First-principles data

r2SCAN+rVV10 gives Ni substituting for Ru (next to 6 Ru and 8 Ti) in ScTi2Ru3 in P4/mmm (1 in 12) a density of states within about 0.4 eV of the Fermi level of 0.339 states/eV per atom.

GGA-PBEsol predicts that a neutral Co vacancy in Ti₃NbRu₃Co in Amm2, No. 38 (32 atoms/cell) has a density of states within about 0.4 eV of the Fermi level of 0.664 states/eV per atom, a spin polarisation near the Fermi level of 12.50 %, a net spin moment of the cell of 2.359 μB and a largest spin moment on one atom of 0.857 μB.

GGA-PBEsol predicts that a neutral Ge vacancy (site 2 of 5) in Si₈Ge₅Sn₃ in P1, No. 1 (32 atoms/cell) has a density of states within about 0.4 eV of the Fermi level of 0.197 states/eV per atom.

GGA-PBEsol predicts that MgZrGa₆ in P4/mmm, No. 123 has a density of states within about 0.4 eV of the Fermi level of 0.363 states/eV per atom.

GGA-PBEsol predicts that TiMn₃ in P3m1, No. 156 has a density of states within about 0.4 eV of the Fermi level of 1.289 states/eV per atom, a spin polarisation near the Fermi level of -0.86 % and a largest spin moment on one atom of 2.755 μB.

HISS predicts that Ge₂BiInTe₅ in P3m1, No. 156 has a density of states within about 0.4 eV of the Fermi level of 0.230 states/eV per atom.

rVV10 gives NbSe in P6̄m2, No. 187 a density of states within about 0.4 eV of the Fermi level of 0.776 states/eV per atom.

r2SCAN meta-GGA predicts that Ta at the Hf position in HfTiGe in P31m, No. 157 (substitution level 1/9) has a density of states within about 0.4 eV of the Fermi level of 0.504 states/eV per atom.

GGA-PBEsol predicts that a neutral La vacancy in La₂Ni₃IrSn₄ in P4̄m2, No. 115 (30 atoms/cell) has a density of states within about 0.4 eV of the Fermi level of 0.665 states/eV per atom.

r2SCAN meta-GGA gives Ti₅Pt₃ in P6₃/mcm, No. 193 a density of states within about 0.4 eV of the Fermi level of 0.974 states/eV per atom.

r2SCAN meta-GGA gives W₂TiMoSi₄ in Pmm2, No. 25 a density of states within about 0.4 eV of the Fermi level of 0.461 states/eV per atom.

HSE06 hybrid DFT predicts that Sr₂CaAg₂ in P4/mbm, No. 127 has a density of states within about 0.4 eV of the Fermi level of 0.567 states/eV per atom.

HISS gives Sn at the Mg position (site 2 of 3) in BaCa₂Mg₉ in C2/m, No. 12 (substitution level 1/27) a density of states within about 0.4 eV of the Fermi level of 0.479 states/eV per atom.

mBEEF predicts that MgIrP in P2₁/c, No. 14 has a density of states within about 0.4 eV of the Fermi level of 0.197 states/eV per atom.

mBEEF gives Rh at the Co position (14-fold site) in Fe₂CoPd in P4/mmm, No. 123 (16.7% Rh substitution) a density of states within about 0.4 eV of the Fermi level of 0.608 states/eV per atom, a spin polarisation near the Fermi level of -61.35 %, a net spin moment of the cell of 48.59 μB and a largest spin moment on one atom of 3.230 μB.

BEEF-vdW gives a neutral Au vacancy (next to 2 Ag and 6 In) in Au₂AgIn₂ in Pmmn, No. 59 (30 atoms/cell) a density of states within about 0.4 eV of the Fermi level of 0.347 states/eV per atom.